At the r2SCAN meta-GGA level, orthorhombic Al$_2$O$_4$Pb (space group No. 40) (temperature: 300) shows a lattice thermal conductivity in its best direction at 300 K by the Boltzmann equation in r2SCAN of 2.94 W/(m K), a lattice thermal conductivity in its worst direction at 300 K by the Boltzmann equation in r2SCAN of 1.92 W/(m K), a ratio of the best direction's lattice thermal conductivity to the worst's at 300 K by the Boltzmann equation in r2SCAN of 1.53, a mean lattice thermal conductivity with one isotope of each element at 300 K by the Boltzmann equation in r2SCAN of 2.36 W/(m K), a mean width of the phonons, as a share of their frequency, in r2SCAN at 300 K of 2.8 % and a share of the lattice thermal conductivity that is tunnelling between modes in r2SCAN at 300 K of 15 %.